DFT results

Ag₅In₃Sb₄ in Pmm2, (001) in-plane biaxial strain of +1.6% by MACE-MPA-0 (machine-learned potential) -> energy relative to the unstrained cell 1.456 meV/atom, mean in-plane stress, positive in tension 0.548 GPa
InGaO3 in Cm, +2% uniaxial strain along [010] by revPBE (remark: doubtful: it includes the strain energy of another functional's geometry) -> energy relative to the unstrained cell -3.724 meV/atom